First-principles data

Within r²SCAN, an O atom (bonded to 1 In, 1 Ga and 2 Zn; 3.24 Å from the defect) at interstitial H (charge -1; as H on metal; nearest metals Ga at 1.6 Å, Zn at 2.0 Å, Ga at 2.6 Å, Zn at 3.1 Å and In at 3.2 Å) in amorphous InGaZnO4 of low density (5.53 g/cm³) (remark: not checked against measurements; a learned potential made the glass; usually not the lowest form at this charge; without the cell's charged background, about 0.2 eV higher per unit of positive charge; with the core hole its sign may differ) is found to have an initial-state O 1s binding-energy shift (relative to its element's mean in the defect-free film) of -0.09 eV and an initial-state O 1s binding-energy shift (relative to the same atom without the defect) of -0.18 eV.